Calculated properties

phosphorus diffusing through bulk rhodium
functional: RPBE
remark: the same calculation in r2SCAN missed its lab check
P_Rh–V_Rh pair migration barrier: 0.66 eV
migration barrier of the P interstitial or interstitialcy: 1.97 eV